Simulation summary

Crystal; System; Theory; Remark; Result
dissociation of adsorbed CH3CH2C(O)CHCHCHCH into adsorbed CH3CHC(O)CHCHCHCH and H on Rh(111); -; RPBE//rev-vdW-DF2; -; activation barrier from the adsorbed reactant 0.60 eV
reaction MoO(acac)2* → Mo(acac)2* + O* on Mo(321); acac: acetylacetonate; optB88-vdW//rev-vdW-DF2; the same calculation in rev-vdW-DF2 missed its lab check; activation barrier from the adsorbed reactant 0.44 eV
dissociation of adsorbed SiI3 into adsorbed SiI2 and I on Cu(111); -; RPBE//rev-vdW-DF2; "the path may rise further; only an estimate, as no saddle converged; further bonds break past the saddle; the top lies below the separated reactants or products"; activation barrier from the adsorbed reactant -0.01 eV
the reaction Mo(N(CH3)2)N* → MoN* + N(CH3)2* on Mo/N-terminated β-Mo2N(001); -; rev-vdW-DF2; this method missed its lab check; activation barrier from the adsorbed reactant 1.20 eV
CH3CHCH2* → CH3CHCH* + H* on the Al-terminated RuAl(100) surface; -; rev-vdW-DF2; this method missed its lab check; "activation barrier from the adsorbed reactant 1.16 eV; energy of the transition state relative to the gas-phase reactant 0.29 eV"
surface reaction RhCl* → Rh* + Cl* on the Si-terminated MnP-type RhSi(011) surface (axes b < a < c); -; optB88-vdW//rev-vdW-DF2; the same calculation in rev-vdW-DF2 missed its lab check; activation barrier from the adsorbed reactant 0.26 eV
CH2NH(ads) → CH2N(ads) + H(ads) on tetragonal MoSi2(110) (Mo/Si termination); -; rev-vdW-DF2; this method missed its lab check; "activation barrier from the adsorbed reactant 1.46 eV; energy of the transition state relative to the gas-phase reactant -0.71 eV"
surface reaction COH_ads → OH_ads + C_ads over Ir(111); -; r2SCAN+rVV10//rev-vdW-DF2; the same calculation in rev-vdW-DF2 missed its lab check; activation barrier from the adsorbed reactant 1.71 eV
BCl* + * → B* + Cl* on W(110), with * a surface site; -; r2SCAN+rVV10//rev-vdW-DF2; the same calculation in rev-vdW-DF2 missed its lab check; activation barrier from the adsorbed reactant 0.54 eV
the reaction CH2NH2* → CH2* + NH2* on Al/Co-terminated CoAl(110); -; optB88-vdW//rev-vdW-DF2; the same calculation in rev-vdW-DF2 missed its lab check; activation barrier from the adsorbed reactant 0.69 eV
CH3NH2* dissociation to CH2NH2* + H* over the Ru/Si-terminated CsCl-type RuSi(110) slab; -; optB88-vdW//rev-vdW-DF2; the same calculation in rev-vdW-DF2 missed its lab check; "activation barrier from the adsorbed reactant 1.33 eV; energy of the transition state relative to the gas-phase reactant 0.18 eV"
the reaction SiI3CH2CHCH2* → CH2CHCH2* + SiI3* on Si-terminated NiSi2(111); -; optB88-vdW//rev-vdW-DF2; "the same calculation in rev-vdW-DF2 missed its lab check; only an estimate, as no saddle converged"; "activation barrier from the adsorbed reactant 1.06 eV; energy of the transition state relative to the gas-phase reactant -0.36 eV"
the reaction cyclo[CH(SiCl)CHCHCHCH]* → (Cp)* + SiCl* on Si/Ti-terminated C54-TiSi2(131) (axes a < b < c); -; r2SCAN+rVV10//rev-vdW-DF2; "the same calculation in rev-vdW-DF2 missed its lab check; an earlier saddle may be higher"; activation barrier from the adsorbed reactant 0.29 eV
the reaction MoOI2* → MoOI* + I* on Si-terminated Mo3Si(110); -; rev-vdW-DF2; this method missed its lab check; activation barrier from the adsorbed reactant 0.28 eV
reaction AlH(CH3CH(CH3)O)* → Al(CH3CH(CH3)O)* + H* on Al-terminated Al3Ti(110); -; optB88-vdW//rev-vdW-DF2; the same calculation in rev-vdW-DF2 missed its lab check; activation barrier from the adsorbed reactant 0.89 eV
the reaction dmbd* → CH3C(CH)C(CH2)CH3* + H* on Ru(10-15); dmbd: 2,3-dimethylbutadiene; r2SCAN+rVV10//rev-vdW-DF2; the same calculation in rev-vdW-DF2 missed its lab check; "activation barrier from the adsorbed reactant 0.91 eV; energy of the transition state relative to the gas-phase reactant -2.68 eV"
fluorine abstraction from adsorbed Al(N(CH3)2)3F by the aluminum-terminated (110) face of gamma-TiAl to leave Al(N(CH3)2)3 and F on the surface; -; r2SCAN+rVV10//rev-vdW-DF2; "the same calculation in rev-vdW-DF2 missed its lab check; the slab's lower magnetic state isn't used"; activation barrier from the adsorbed reactant 0.70 eV
reaction CH3F(a) → CH3(a) + F(a) on PtSi(011), Si termination, b < a < c axis convention; -; RPBE//rev-vdW-DF2; -; "activation barrier from the adsorbed reactant 0.54 eV; energy of the transition state relative to the gas-phase reactant 0.62 eV"
reaction NO* → N* + O* on Sc/Si-terminated ScSi(010) (axes c < a < b); -; RPBE//rev-vdW-DF2; -; activation barrier from the adsorbed reactant 0.01 eV
Ir(C2H4)* fragmentation yielding Ir* and C2H4* on IrSi(011) with Si as the terminating layer (crystal axes b < a < c); -; optB88-vdW//rev-vdW-DF2; the same calculation in rev-vdW-DF2 missed its lab check; activation barrier from the adsorbed reactant 1.27 eV
AlH3Cl* → AlH3* + Cl* on the Al-terminated Al3Ta(110) surface; -; r2SCAN+rVV10//rev-vdW-DF2; the same calculation in rev-vdW-DF2 missed its lab check; activation barrier from the adsorbed reactant 0.15 eV
the reaction SiH3Br* → SiH2Br* + H* on Si-terminated tetragonal WSi2(112); -; rev-vdW-DF2; this method missed its lab check; "activation barrier from the adsorbed reactant 0.44 eV; energy of the transition state relative to the gas-phase reactant 0.04 eV"
dissociation of adsorbed CH3N(C)CH2CCH2 into adsorbed CH3N(C)CH2CCH and H on Ni(111); -; RPBE//rev-vdW-DF2; -; activation barrier from the adsorbed reactant 0.24 eV
the reaction Ta(NH2)(HF)F* → Ta(NH2)F* + HF* on N-terminated ε-TaN(10-11); -; rev-vdW-DF2; "this method missed its lab check; freeing the products takes more than this barrier; a reactant or product has no intact minimum"; activation barrier from the adsorbed reactant 0.04 eV
elementary step CH2CC* → CHCC* + H* at the Al/Ir-terminated (110) surface of IrAl; -; rev-vdW-DF2; this method missed its lab check; activation barrier from the adsorbed reactant 1.22 eV
the reaction Co(iPr-amd)* → Co* + iPr-amd* on Co/Si-terminated CoSi2(110); iPr-amd: N,N'-diisopropylacetamidinate; rev-vdW-DF2; this method missed its lab check; activation barrier from the adsorbed reactant 0.38 eV
SiH3N(CH3)2* → SiH2N(CH3)2* + H* step on the Ni-terminated δ-Ni2Si(100) slab (axes b < a < c); -; rev-vdW-DF2; "this method missed its lab check; it probably has a faster way to split"; "activation barrier from the adsorbed reactant 0.16 eV; energy of the transition state relative to the gas-phase reactant -2.10 eV"
the reaction CH3N(CH2)CH2CH2N(CH3)CH3* → CH3N(CH2)CH2CHN(CH3)CH3* + H* on Co/Si-terminated CoSi(100); -; r2SCAN+rVV10//rev-vdW-DF2; "the same calculation in rev-vdW-DF2 missed its lab check; the slab's lower magnetic state isn't used"; activation barrier from the adsorbed reactant 1.19 eV
CH* dissociation to C* and H* on the Ni/Si termination of NiSi(111); -; r2SCAN+rVV10//rev-vdW-DF2; the same calculation in rev-vdW-DF2 missed its lab check; activation barrier from the adsorbed reactant 1.87 eV
conversion of the adsorbed aluminum complex Al(acac)(CH3)2 to Al(CH3)2* and acac* on RhAl(110) terminated by a plane of aluminum and rhodium atoms; acac: acetylacetonate; optB88-vdW//rev-vdW-DF2; "the same calculation in rev-vdW-DF2 missed its lab check; only an estimate, as no saddle converged"; "activation barrier from the adsorbed reactant 1.18 eV; energy of the transition state relative to the gas-phase reactant -0.36 eV"
reaction Al(MeCp)I* → AlI* + (MeCp)* on Al/Sc-terminated Al3Sc(111); -; rev-vdW-DF2; "this method missed its lab check; an adsorbate has partly split"; activation barrier from the adsorbed reactant 0.25 eV
Al(CH3)2Cl* dissociation to Al(CH3)Cl* and CH3* on Al–Ni-terminated NiAl(110) with an adlayer of 12.8 Al atoms nm⁻²; slab cell with a surface area of 0.94 nm²; rev-vdW-DF2; this method missed its lab check on clean surfaces' barriers; "activation barrier from the adsorbed reactant 0.14 eV; energy of the transition state relative to the gas-phase reactant -1.06 eV; energy of the transition state less that on the clean surface, both relative to the gas -0.17 eV"